First-principles data

compound	theory	calculated band gap [eV]	observed
β-tin nitride	PBE0	2.07	Sn3N4 (γ, spinel, Fd-3m): band gap 1.55 eV